| Compound | System | Functional | Result |
|---|---|---|---|
| intermediate of the gas-phase ligand exchange MoO2Cl2 + Al(N(CH3)2)3 → MoO2(N(CH3)2)Cl + Al(N(CH3)2)2Cl | singlet, both breaking and forming bonds present | ωB97X-D3(BJ) | Mo-Cl distance (bond that the reaction breaks) 2.64 Å; Mo-Cl Mayer bond order (bond that the reaction breaks) 0.52; Al-N distance (bond that the reaction breaks) 1.97 Å; Al-N Mayer bond order (bond that the reaction breaks) 0.54; Mo-N distance (bond that the reaction forms) 2.09 Å; Mo-N Mayer bond order (bond that the reaction forms) 0.68 |
| gaseous MoOCl2 | - | PBE0-D3(BJ) | Mo-Cl distance (centre to ligand) 2.269 Å; Mo-O distance (centre to ligand) 1.641 Å; intrinsic atomic orbital charge on the central Mo 1.24 e; Bader charge on the central Mo 1.89 e |
| gaseous MoCl2(CO)2⁺ | doublet, cation of: dicarbonyldichloromolybdenum | ωB97X-D3(BJ) | Mo-Cl distance (center to ligand) 2.181 Å; Mo-C distance (center to ligand) 2.059 Å; C-Mo-C angle 96 degrees; smallest C-Mo-Cl angle 107 degrees; largest C-Mo-Cl angle 108 degrees; Cl-Mo-Cl angle 126 degrees |
| the gas-phase ligand exchange MoO2Cl2 + Si2H6 → MoH(O)2Cl + SiH3SiH2Cl | - | ωB97X-D3(BJ) | Mo-Cl distance (reacting bond in the first reactant) 2.24 Å; Mo-Cl Mayer bond order (reacting bond in the first reactant) 1.00; Hirshfeld charge on the Mo in the first reactant 0.89 e; Si-H distance (reacting bond in the second reactant) 1.49 Å; Si-H Mayer bond order (reacting bond in the second reactant) 0.95; Hirshfeld charge on the Si at the reaction site in the second reactant 0.2 e |
| gaseous MoCl(NCMe)⁺ | quintet, cation of: (acetonitrile)chloromolybdenum | ωB97X-D3(BJ) | Mo-Cl distance 2.222 Å; Mo-N distance 2.083 Å; Cl-Mo-N angle 110 degrees |
| gas-phase pre-insertion complex of MoCl$_5$ and SiCl$_2$ leading to Mo(SiCl$_3$)Cl$_4$ | doublet state | ωB97X-D3(BJ) | Mo-Cl distance (bond that the reaction breaks) 2.51 Å; Mo-Cl Mayer bond order (bond that the reaction breaks) 0.61; Mo-Si distance (bond that the reaction forms) 3.47 Å; Mo-Si Mayer bond order (bond that the reaction forms) 0.04; Si-Cl distance (bond that the reaction forms) 2.33 Å; Si-Cl Mayer bond order (bond that the reaction forms) 0.65 |
| gas-phase ligand exchange between MoO$_2$Cl$_2$ and AlH(CH$_3$)$_2$ to form MoH(O)$_2$Cl and Al(CH$_3$)$_2$Cl | - | ωB97X-D3(BJ) | Mo-Cl distance (reacting bond in the first reactant) 2.24 Å; Mo-Cl Mayer bond order (reacting bond in the first reactant) 1.00; Hirshfeld charge on the Mo in the first reactant 0.89 e; Al-H distance (reacting bond in the second reactant) 1.59 Å; Al-H Mayer bond order (reacting bond in the second reactant) 0.94; Hirshfeld charge on the Al in the second reactant 0.55 e |
| the transition state of the gas-phase reaction MoCl5 + cyclo[OSiH2OSiH2OSiH2OSiH2] → Mo(OSiH2OSiH2OSiH2OSiH2Cl)Cl4 | doublet path; second reactant: a molecular model of a siloxane ring of four Si; surface modeled: silica | ωB97X-D3(BJ) | Mo-Cl distance (breaking bond) 2.49 Å; Mo-Cl Mayer bond order (breaking bond) 0.60; Si-O distance (breaking bond) 1.96 Å; Si-O Mayer bond order (breaking bond) 0.50; Mo-O distance (forming bond) 1.97 Å; Mo-O Mayer bond order (forming bond) 0.57 |